Compound; System; Functional; Remark; A(¹³C) principal value (smallest in magnitude) [MHz]; Intermediate-magnitude principal value of the ¹³C hyperfine tensor [MHz]; Largest-magnitude principal value of the ¹³C hyperfine tensor [MHz]; Core-polarization correction to the ¹³C Fermi-contact hyperfine coupling [MHz]
3C-SiC; Cl_C center, 3C polytype, charge +2, spin 1/2, about Td symmetry, nucleus: C with 4 Si at 1.87 to 1.89 Å, 3.57 Å from the atom with the most spin, mean of 6 alike; HSE; the cell is far too small for this state; 18.3; 18.4; 18.4; 0.59